Simulation summary

- TiN(001)/m-ZrO2(010)/TiN(001) stack with 5.5 extra O atoms per nm², O atom (bonded to 1 Ti at 1.95 Å and 2 Zr at 1.99 to 2.49 Å; 2.8 Å from the defect's centre; 2.0 Å into the monoclinic ZrO2(010) from the electrode's outer plane) at F on N's site (in the electrode's outer plane) in a stack: PBEsol ΔSCF on r²SCAN geometries (remark: atoms' shifts narrowly missed their lab check; one small model of the interface; the shift's zero is unsure by a few tenths of an eV) core-level O 1s binding-energy shift (relative to the mean line 3 to 5.5 Å from the metal in the monoclinic ZrO2(010) without the defect) -0.80 eV, initial-state part of the O 1s shift (relative to the mean line 3 to 5.5 Å from the metal in the monoclinic ZrO2(010) without the defect) -0.32 eV, final-state (screening) part of the O 1s shift (relative to the mean line 3 to 5.5 Å from the metal in the monoclinic ZrO2(010) without the defect) -0.48 eV